First-principles data

When a C atom (in C13H17HfO; bonded to 3 C and Hf; one of 2 alike) of the adsorbed product of the step O-H* + Hf(MeCp)2Me(OMe) → O-Hf(MeCp)2(OMe)* + CH4 on silanol-terminated SiO2 (α-cristobalite, (101) face) with 4.9 single ≡Si–OH sites per nm² (at a coverage of 0.61/nm²) is calculated with HSE06 ΔSCF on r²SCAN+rVV10 geometries (remark: its lab check passed, but had no case like this; the product may have lower forms), the C 1s XPS peak position on a binding-energy scale zeroed at the adsorbate-free surface's vacuum level and calibrated with one measured line is 290.36 eV.